Calculated properties

At the r²SCAN+rVV10 level, the reaction O-SiH2(NHtBu)* + H2O2 → O-SiH(NHtBu)(OH)* + H2O (oxidant's insertion; following O-H* + SiH2(NHtBu)2 → O-SiH2(NHtBu)* + tBuNH2; the grafted Si is bonded to one O of the surface) on α-cristobalite SiO₂(101) with a single-silanol surface concentration of 4.9 × 10¹⁴ cm⁻² (calculated in a cell of 1.63 square nanometers) shows a Si-O distance at the transition state (a bond that the reaction forms) of 1.98 Å, a H-O distance at the transition state (a bond that the reaction forms, shorter of two) of 1.58 Å, a H-O distance at the transition state (a bond that the reaction forms, longer of two) of 2.11 Å, a Si-H distance at the transition state (a bond that the reaction breaks) of 1.61 Å, a O-O distance at the transition state (a bond that the reaction breaks) of 1.81 Å and a O-H distance at the transition state (a bond that the reaction breaks) of 0.97 Å.